Computed values

compound, space group, theory, net magnetic moment μ [μB/atom]
CdIn₃As₃Te, R3m, r²SCAN+rVV10, 0.00